DFT results

When the reaction O-H* + SiH(NMe2)3 → O-SiH(NMe2)2* + HNMe2 (first ligand exchange) on low-cristobalite SiO₂(101) with 4.9 single silanol groups per square nanometre (surface cell area 1.63 nm²) is calculated with r2SCAN+rVV10, the transition-state interatomic distance of the H–N bond made in the reaction is 1.03 angstrom, the transition-state interatomic distance of the Si–O bond made in the reaction is 2.33 angstrom, the transition-state interatomic distance of the O–H bond broken in the reaction is 2.01 angstrom, the transition-state interatomic distance of the Si–N bond broken in the reaction is 1.90 angstrom and the lower bound on the size of the imaginary frequency along the reaction coordinate at the TS is 96 cm^-1. When the reaction Hf(NEtMe)4 → C12H31HfN4* + H* (by C-H scission, with the H going to the surface's N; Hf(NEtMe)4 = tetrakis(ethylmethylamido)hafnium) on TiN (100), bare (1.16 nm² surface unit cell) is calculated with r2SCAN+rVV10 (remark: crowded by its periodic images), the dTS(H–N) of the bond formed in the reaction is 1.17 angstrom, the C–H separation at the saddle point for the bond that breaks is 1.46 angstrom and the lower bound for the imaginary normal-mode frequency of the first-order saddle point is 637 cm^-1. When the reaction N-Hf(NH2)2(NMe2)* + NH3 → N-Hf(NH2)3* + HNMe2 (co-reactant's ligand exchange; following N-H* + Hf(NMe2)4 → N-Hf(NMe2)3* + HNMe2 and then N-Hf(NMe2)3* + NH3 → N-Hf(NH2)(NMe2)2* + HNMe2 and then N-Hf(NH2)(NMe2)2* + NH3 → N-Hf(NH2)2(NMe2)* + HNMe2; the grafted Hf is bonded to one N, one NH and one NH2 of the surface) on β-Si₃N₄(0001) terminated with 6.0 NH₂ and 6.0 NH groups per nm² (surface cell area 1.50 nm²) is calculated with r2SCAN+rVV10, the transition-state interatomic distance of the H–N bond made in the reaction is 1.32 angstrom, the transition-state interatomic distance of the Hf–N bond made in the reaction is 2.26 angstrom, the transition-state interatomic distance of the N–H bond broken in the reaction is 1.28 angstrom, the transition-state interatomic distance of the Hf–N bond broken in the reaction is 2.28 angstrom and the lower bound on the size of the imaginary frequency along the reaction coordinate at the TS is 1227 cm^-1. When the reaction O-H* + O-Hf(NEtMe)3* → (O)2Hf(NEtMe)2* + HNEtMe (later ligand exchange; following O-H* + Hf(NEtMe)4 → O-Hf(NEtMe)3* + HNEtMe; the grafted Hf is bonded to one O of the surface) on Si(100)-(2×1), OH + H on every dimer, non-alternating (all OH on the same side of the dimer row) (surface cell area 1.18 nm²) is calculated with r2SCAN+rVV10, the transition-state interatomic distance of the H–N bond made in the reaction is 1.64 angstrom, the transition-state interatomic distance of the Hf–O bond made in the reaction is 2.41 angstrom, the transition-state interatomic distance of the O–H bond broken in the reaction is 1.04 angstrom, the transition-state interatomic distance of the Hf–N bond broken in the reaction is 2.13 angstrom and the lower bound on the size of the imaginary frequency along the reaction coordinate at the TS is 41 cm^-1. When the reaction O-H* + Mo(NtBu)2(NMe2)2 → O-Mo(NtBu)2(NMe2)* + HNMe2 (first ligand exchange) on hydroxylated (0001) surface of α-Al₂O₃ with a bridging OH density of 15.3 nm⁻² (surface cell area 1.37 nm²) is calculated with r2SCAN+rVV10, the transition-state interatomic distance of the H–N bond made in the reaction is 1.28 angstrom, the transition-state interatomic distance of the Mo–O bond made in the reaction is 2.21 angstrom, the transition-state interatomic distance of the O–H bond broken in the reaction is 1.20 angstrom, the transition-state interatomic distance of the Mo–N bond broken in the reaction is 2.19 angstrom and the lower bound on the size of the imaginary frequency along the reaction coordinate at the TS is 599 cm^-1.